* Ni2Ru2Mo in I4mm, tetragonal: HISS density of states within about 0.4 eV of the Fermi level 0.722 states/eV per atom
* AlPt4Sc2Ge in Amm2, orthorhombic: r2SCAN density of states within about 0.4 eV of the Fermi level 0.289 states/eV per atom
* RuTlOCl4, S substituting for Cl in a sheet, 1 in 16: HISS density of states within about 0.4 eV of the Fermi level 0.181 states/eV per atom
* Ru12AlGa2 in I4/m: PBEsol density of states within about 0.4 eV of the Fermi level 1.163 states/eV per atom, energy of mixing from Ru4Ga and Ru4Al in the I4/m structure -1.146 meV/atom
* MnSc3N in R-3c, rhombohedral: WC density of states within about 0.4 eV of the Fermi level 1.118 states/eV per atom, spin polarisation near the Fermi level -25.02 %, largest spin moment on one atom 3.295 μB
* ZnCu7 in Fm-3m, cubic: HSE06 density of states within about 0.4 eV of the Fermi level 0.220 states/eV per atom
* V2NbC in Cmcm, orthorhombic, molybdenum incorporated on the vanadium sublattice, 1 out of 12: r2SCAN-L density of states within about 0.4 eV of the Fermi level 0.481 states/eV per atom
* MgTa3Fe8 in Cm, neutral Fe vacancy (site 2 of 4), 36-atom cell: PBEsol (remark: doubtful: it relaxed to a cell whose proportions differ from the given one's by over 8%) density of states within about 0.4 eV of the Fermi level 0.974 states/eV per atom, spin polarisation near the Fermi level -6.41 %, net spin moment of the cell 30.16 μB, largest spin moment on one atom 1.645 μB
* D022 InPd3, zirconium incorporated on the indium sublattice, 1 out of 8: HISS density of states within about 0.4 eV of the Fermi level 0.247 states/eV per atom
* Mn4V3Si in R-3m, rhombohedral, tin incorporated on the silicon sublattice, 1 out of 4: r2SCAN+rVV10 (remark: doubtful) density of states within about 0.4 eV of the Fermi level 0.588 states/eV per atom, spin polarisation near the Fermi level 19.76 %, net spin moment of the cell 16.44 μB, largest spin moment on one atom 2.569 μB
* PdPtHfMg in F-43m, cubic: HSE06 density of states within about 0.4 eV of the Fermi level 0.436 states/eV per atom
* AuSr2Ge3 in Fmmm, orthorhombic, neutral gold vacancy, 24-site supercell: r2SCAN density of states within about 0.4 eV of the Fermi level 0.267 states/eV per atom
* MgCuSb in Cmc21, Bi substituting for Sb, 1 in 8: r2SCAN density of states within about 0.4 eV of the Fermi level 0.125 states/eV per atom
* Mn2MgTe4 in I4_1/amd, tetragonal, neutral manganese vacancy, 28-site supercell: r2SCAN density of states within about 0.4 eV of the Fermi level 0.456 states/eV per atom, spin polarisation near the Fermi level 76.53 %, net spin moment of the cell 25 μB, largest spin moment on one atom 4.299 μB
* GaRh2Hf in P4/mmm, tetragonal, neutral nitrogen interstitial defect, 32-site supercell: HSE06 density of states within about 0.4 eV of the Fermi level 0.292 states/eV per atom
* Ga4In4N7As in Pm, monoclinic, cadmium incorporated on the gallium sublattice (site 2 of 4), doped with 25% cadmium: WC+SOC density of states within about 0.4 eV of the Fermi level 0.108 states/eV per atom